Calculated properties

compound, system, functional, remark, result
gaseous CHF2CF2O, -, ωB97M-V//ωB97X-D3(BJ), not checked against measurements, adiabatic electron affinity 4.24 eV
CH2CHCCH2* + O* -> CH2CHCCH* + OH* on Ir (211), -, harmonic transition-state theory on RPBE//rev-vdW-DF2, a much lower path may exist, "log10 of the forward rate coefficient in s⁻¹ per surface site at 200 °C, for unit coverages of the reactants -8.4; log10 of the forward rate coefficient in s⁻¹ per surface site at 300 °C, for unit coverages of the reactants -4.7; log10 of the forward rate coefficient in s⁻¹ per surface site at 400 °C, for unit coverages of the reactants -2.1; log10 of the site-normalized backward rate constant in s⁻¹ at unit coverages, 300 °C -4.3"
rutile GeO2, "As incorporated on the Ge sublattice, charge state +1, free-carrier scattering neglected, defect concentration 1 × 10²⁰ cm⁻³, directionally averaged", r²SCAN + T-matrix and Boltzmann transport, this method missed its lab check on dopants that give free carriers; the defect's scattering is probably a little low; the change in the bonds probably reaches beyond the atoms calculated, lattice thermal conductivity κL at 300 K including only the force-constant perturbation of the defect 51.5 W/(m K)
a-In–Ga–Zn–O with cation ratio In:Ga:Zn = 4:2:3, "O atom (bonded to 1 In and 2 Ga; 3.24 Å from the defect) at interstitial H (charge -1; as H on metal; nearest metals Zn at 1.8 Å, In at 1.9 Å, Zn at 3.0 Å, Zn at 3.1 Å and In at 3.2 Å)", HSE06 on r²SCAN geometries, such values missed their lab check; a learned potential made the glass; usually not the lowest form at this charge, ¹⁷O NMR quadrupolar coupling parameter C_Q 5.28 MHz
6-layer stack of InSe in AbbA BccB AbbA BccB AbbA BccB stacking, "sites labeled bottom to top, uppercase for anions and lowercase for cations", rev-vdW-DF2, not checked against measurements, change in average atomic-site electrostatic potential from layer 1 to layer 2 (numbered from the bottom up) 11.6 mV; change in average atomic-site electrostatic potential from layer 2 to layer 3 (numbered from the bottom up) 16.0 mV; change in average atomic-site electrostatic potential from layer 3 to layer 4 (numbered from the bottom up) -11.0 mV; change in average atomic-site electrostatic potential from layer 4 to layer 5 (numbered from the bottom up) 8.2 mV; change in average atomic-site electrostatic potential from layer 5 to layer 6 (numbered from the bottom up) -31.9 mV
the reaction CH2C* → CHC* + H* on Si-terminated PtSi(011) (axes b < a < c), -, rev-vdW-DF2, not checked against measurements; the surface itself rearranges, "energy change of the surface reaction, each species adsorbed on its own -0.18 eV"
low-density amorphous structure of InGaZnO4 at 5.24 grams per cubic centimetre, "In atom (neighbours O at 2.06, 2.13, 2.17, 2.18, 2.28 and 2.42 Å; nearest metal In at 3.28 Å; 4.45 Å from the defect) at an O vacancy (charge +1; the missing O was bonded to 2 In and 2 Zn; nearest metals In at 1.8 Å, In at 2.1 Å, Zn at 2.2 Å, Zn at 2.3 Å and Ga at 3.4 Å)", HSE06 on r²SCAN geometries, a learned potential made the glass; this form is never the stable one in HSE06, s-orbital spin population in the atom's PAW sphere 0.002 electrons; p spin population ρp inside the atom's PAW sphere 0.002 electrons; l = 2 spin population in the atom's PAW augmentation sphere 0.001 electrons
splitting of a free CFClBrI molecule into neutral CFClBr and I fragments, -, CCSD(T)//ωB97X-D3(BJ), not checked against measurements, BDE(0 K) 1.85 eV
"m-phase Hf0.5Zr0.5O2 (P21/c), Al dopant at 6.25% of cation sites, O vacancies at 1.56% (charge-compensating) and 3.12% (uncompensated) of O sites", "fully relaxed Hf15Zr15Al2O61 supercell, one special quasi-random structure", HSE06, not checked against measurements, mean static dielectric constant at fixed strain 17.7; mean optical dielectric constant 4.63; smallest eigenvalue of the static εr tensor at zero strain change 15.1; middle principal static relative permittivity at fixed strain 18.1; largest eigenvalue of the static dielectric tensor at fixed strain 20.0
amorphous In-Ga-Zn oxide (In:Ga:Zn = 1:1:2), "O atom (bonded to 1 In, 1 Ga and 1 Zn; 1.85 Å from the defect) at interstitial H (charge -1; as a hydroxyl; nearest metals Ga at 2.4 Å, In at 2.7 Å, In at 2.8 Å, Zn at 3.0 Å and In at 3.0 Å)", r2SCAN, "not checked against measurements; a learned potential made the glass; it may ionize in a larger cell; metals trap two of the electrons, and in HSE06 such forms are almost never as stable as charge +1; includes a lasting rearrangement of the glass; without the cell's charged background, about 0.2 eV higher per unit of positive charge; with the core hole its sign may differ", "O 1s binding energy shift in the initial-state approximation, relative to the O mean in the pristine film 0.03 eV; initial-state O 1s core-level binding energy shift relative to the same atom in the defect-free structure 0.24 eV"
"initially bare NiAl(110), after adsorbing 4.3 F per nm²", 0.92 nm² cell, r²SCAN+rVV10, "a rebuilt layer, which a real surface needn't reach; from a provisional projection", "average ICOHP of the intact Al–Ni back bonds before surface modification (lifted surface Al bonded to 3 added F) -1.62 eV; avg. intact Al-Ni back-bond ICOHP (after modification, lifted surface Al bonded to 3 added F) -1.91 eV"
(0001) LaF3 surface, "reaction La* + 3 F* + 3 SiH4(g) → La vacancy + LaH3(g) + 3 SiH3F(g) at a top La atom (originally bonded to 9 F), 1.33 nm² supercell", HSE06-D3(BJ)//r²SCAN+rVV10, r2SCAN+rVV10 missed its lab check on which materials etch, overall ΔE per removed atom 10.00 eV